Computed values

KHF2 (Pa-3), (210) surface
functional: r²SCAN+rVV10
remark: perhaps lowered by a distortion
surface formation energy: 0.24 J m-2

cubic Si3U (Pm-3m), (221) surface plane
functional: r2SCAN meta-GGA
surface formation energy: 1.70 J m-2

NbGeSb (P4/nmm), (001) surface
functional: r²SCAN+rVV10
surface formation energy: 1.19 J m-2

trigonal LaOs4Zr (P-3m1), (0001) surface plane
functional: GGA-PBE
surface formation energy: 1.35 J m-2

LiScHf2Ge2 (P-4m2), (100) surface
functional: GGA-PBE
surface formation energy: 1.53 J m-2

BaNH (Pnma), (010) surface
functional: r²SCAN+rVV10
remark: perhaps lowered by a distortion
surface formation energy: 0.50 J m-2

hexagonal B2Ir3Th (P6/mmm), (10-11) surface plane
functional: r2SCAN meta-GGA
surface formation energy: 1.75 J m-2

orthorhombic AuCsPt2S4 (Cmmm), (001) surface plane, another termination
functional: r²SCAN+rVV10
surface formation energy: 0.26 J m-2

reidite-type HfO4Si, (103) surface plane
functional: r²SCAN+rVV10
surface formation energy: 1.81 J m-2

tetragonal IrSr2 (I4/mcm), (110) surface plane
functional: GGA-PBE
remark: perhaps lowered by a distortion
surface formation energy: 0.42 J m-2

β-V2N (P-31m), (10-11) surface
functional: r2SCAN meta-GGA
surface formation energy: 2.95 J m-2

monoclinic Cd3Cl16HgLi8 (Pm), (001) surface plane, another termination
functional: r²SCAN+rVV10
surface formation energy: 0.24 J m-2

trigonal LiTe3Th2 (P-3m1), (0001) surface plane
functional: r²SCAN+rVV10
surface formation energy: 0.32 J m-2

beta′-AuZn, (221) surface plane
functional: r2SCAN meta-GGA
surface formation energy: 0.93 J m-2

hexagonal BaO3Ti (P63/mmc), (10-10) surface plane
functional: r²SCAN+rVV10
surface formation energy: 1.04 J m-2

tetragonal BePS4Tl (I-4), (100) surface plane
functional: r²SCAN+rVV10
surface formation energy: 0.22 J m-2

Zn2OF2 (P-3m1), (0001) surface
functional: r²SCAN+rVV10
surface formation energy: 0.19 J m-2

cubic PdRuY2 (Fm-3m), (331) surface plane
functional: r2SCAN meta-GGA
surface formation energy: 1.46 J m-2

YGa2 (P6/mmm), (10-11) surface
functional: GGA-PBE
surface formation energy: 0.98 J m-2

rhombohedral Cl3Tl (R-3c), (10-11) surface plane
functional: r²SCAN+rVV10
surface formation energy: 0.26 J m-2

MgMoO3 (P-1), (001) surface
functional: r2SCAN meta-GGA
surface formation energy: 1.13 J m-2

CaCu5-type LaCu5 (P6/mmm), (10-10) surface
functional: r2SCAN meta-GGA
surface formation energy: 1.22 J m-2

tetragonal Hf4Sc2Si3 (I4/mcm), (001) surface plane
functional: r2SCAN meta-GGA
surface formation energy: 1.73 J m-2

monoclinic AcB2C2Th (C2/m), (100) surface plane
functional: r2SCAN meta-GGA
surface formation energy: 1.36 J m-2